DFT results

(Al, Ta) co-doped rutile TiO2 with 1 Al and 1 Ta on Ti sites in 8 formula units, lowest arrangement found, (110) film clamped to the lattice of MoO2, space group Cm, the ideal rutile cell's axes a ≤ b by DFT (LDA) (remark: not checked against measurements; for one orientation of the dopants; the cell is polar, so this may be a frozen ferroelectric's response; undoped rutile TiO2 comes out much too soft; includes local shifts around the defects) => ionic polarization from formal charges 3.5 μC/cm²
layered perovskite Sr3Ti2O7 (Ruddlesden-Popper type) with Ca occupying 2 of the Sr sites in every 2 formula units, lowest arrangement found, stress-free, space group Cc, the ideal Ruddlesden-Popper cell's axes a ≤ b by r²SCAN+rVV10 (remark: not checked against measurements; the cell is polar, so this may be a frozen ferroelectric's response; includes local shifts around the defects) => ionic polarization from formal charges 8.2 μC/cm²
a (111) superlattice of perovskite SrTiO3 and BaTiO3, 3 and 1 cation planes in turn, stress-free, space group Cm, pseudocubic axes a ≤ b ≤ c by DFT-PBEsol (remark: not checked against measurements; the cell is polar, so this may be a frozen ferroelectric's response; its symmetry isn't settled; omits the quantum motion that keeps real SrTiO3 non-polar) => ionic polarization from formal charges 16.6 μC/cm²
anatase TiO2 with 2 Er for Ti and 1 O vacancy in 16 formula units, lowest arrangement found, stress-free, space group P1, the ideal anatase cell's axes a ≤ b by r²SCAN+rVV10 (remark: not checked against measurements; the anatase cell is probably only metastable; functionals disagree on whether it's polar; the cell is polar, so this may be a frozen ferroelectric's response; includes local shifts around the defects) => ionic polarization from formal charges 2.5 μC/cm²
a (001) superlattice of rutile TiO2 and HfO2, 3 and 3 cation planes in turn, stress-free, space group Pm, the ideal rutile cell's axes a ≤ b by r²SCAN+rVV10 (remark: not checked against measurements; functionals give different space groups; the cell is polar, so this may be a frozen ferroelectric's response; undoped rutile TiO2 comes out much too soft) => ionic polarization from formal charges 8.1 μC/cm²
8-formula-unit SrTiO3 perovskite supercell with 4 Ca substituted for Sr, one quasi-random cell, (001) film at +2% biaxial strain, space group Pm, pseudocubic axes a ≤ b by DFT (LDA) (remark: not checked against measurements; the perovskite cell's tilts and polarity may come from its cation order; for one orientation of the dopants; the cell is polar, so this may be a frozen ferroelectric's response; omits the quantum motion that keeps real SrTiO3 non-polar; includes local shifts around the defects) => ionic polarization from formal charges 34.4 μC/cm²
BaTiO3 perovskite, (110) film at -2% biaxial strain, space group Amm2, pseudocubic axes a ≤ b by DFT-PBEsol (remark: not checked against measurements; the cell is polar, so this may be a frozen ferroelectric's response) => ionic polarization from formal charges 20.3 μC/cm²
(Be, Sb) co-doped rutile TiO2 with 1 Be and 2 Sb on Ti sites in 8 formula units, lowest arrangement found, stress-free, space group P1, the ideal rutile cell's axes a ≤ b by DFT-PBEsol (remark: not checked against measurements; the rutile cell is partly reconstructed; the cell is polar, so this may be a frozen ferroelectric's response; undoped rutile TiO2 comes out much too soft; includes local shifts around the defects) => ionic polarization from formal charges 29.4 μC/cm²
CaTiO3 in the perovskite structure with 4 Y and 4 Al substituting for Ca and Ti, respectively, per 8 f.u., one quasi-random cell, stress-free, space group P1, pseudocubic axes a ≤ b ≤ c by DFT-PBEsol (remark: not checked against measurements; the perovskite cell's tilts and polarity may come from its cation order; the cell is polar, so this may be a frozen ferroelectric's response; includes local shifts around the defects) => ionic polarization from formal charges 1.3 μC/cm²
rutile-type TiO2 with 3 Sn substituted for Ti per 8 formula units, one quasi-random cell, stress-free, space group Imm2, the ideal rutile cell's axes a ≤ b by r²SCAN+rVV10 (remark: not checked against measurements; functionals give different space groups; the cell is polar, so this may be a frozen ferroelectric's response; undoped rutile TiO2 comes out much too soft; includes local shifts around the defects) => ionic polarization from formal charges 9.2 μC/cm²
TiO2 in the rutile structure with Al on 2 of the Ti sites and 1 O site left vacant in 12 formula units, lowest arrangement found, stress-free, space group Pm, the ideal rutile cell's axes a ≤ b by DFT-PBEsol (remark: not checked against measurements; the cell is polar, so this may be a frozen ferroelectric's response; undoped rutile TiO2 comes out much too soft; includes local shifts around the defects) => ionic polarization from formal charges 8.4 μC/cm²
anatase polymorph of TiO2 doped substitutionally with 1 Y (for Ti) and interstitially with 1 Li per 8 formula units, lowest arrangement found, stress-free, space group P1, the ideal anatase cell's axes a ≤ b by r²SCAN+rVV10 (remark: not checked against measurements; functionals give different space groups; the cell is polar, so this may be a frozen ferroelectric's response; includes local shifts around the defects) => ionic polarization from formal charges 12.8 μC/cm²
Nd-doped, O-deficient anatase TiO2 (2 Nd_Ti + 1 V_O in 16 f.u.), lowest arrangement found, stress-free, space group P1, the ideal anatase cell's axes a ≤ b by DFT (LDA) (remark: not checked against measurements; the cell is polar, so this may be a frozen ferroelectric's response; includes local shifts around the defects) => ionic polarization from formal charges 7.7 μC/cm²
SrTiO3 in the perovskite structure with 1 Zn and 2 La substituting for Ti and Sr, respectively, per 8 f.u., lowest arrangement found, stress-free, space group P1, pseudocubic axes a ≤ b ≤ c by r²SCAN+rVV10 (remark: not checked against measurements; the cell is polar, so this may be a frozen ferroelectric's response; omits the quantum motion that keeps real SrTiO3 non-polar; includes local shifts around the defects) => ionic polarization from formal charges 10.6 μC/cm²
(Y, Ta) co-doped rutile TiO2 with 1 Y and 1 Ta on Ti sites in 16 formula units, lowest arrangement found, stress-free, space group Cm, the ideal rutile cell's axes a ≤ b by DFT (LDA) (remark: not checked against measurements; the rutile cell can't hold a distortion that may lower it; functionals disagree on how polar it is; the cell is polar, so this may be a frozen ferroelectric's response; undoped rutile TiO2 comes out much too soft; includes local shifts around the defects) => ionic polarization from formal charges 3.9 μC/cm²
rutile TiO2 with 1 Mg for Ti and 1 O vacancy in 8 formula units, lowest arrangement found, (101) film clamped to the lattice of SnO2, space group P1, the ideal rutile cell's axes by r²SCAN+rVV10 (remark: not checked against measurements; for one orientation of the dopants; the cell is polar, so this may be a frozen ferroelectric's response; undoped rutile TiO2 comes out much too soft; includes local shifts around the defects) => ionic polarization from formal charges 17.7 μC/cm²